Computed values

* 2H-WSe2 (P63/mmc) with Sn on 4.17% of the W sites (6.7×10²⁰ cm⁻³), bulk layered crystal, periodic array of neutral dopants, at the undoped r2SCAN+rVV10 lattice, site symmetry -6m2, no spin-orbit coupling: TASK on r²SCAN+rVV10 geometries (remark: not checked against measurements; another form is close in energy, and other methods may prefer it) energy of the conduction-band valley at fractional position 0.25 along the K→H line relative to the conduction-band minimum, undoped host 0.096 eV, Δ energy of the conduction valley 0.25 of the way from K to H above the CBM, doped vs. undoped -0.017 eV, energy separation of the K valence valley below the VBM in the pristine host 0.222 eV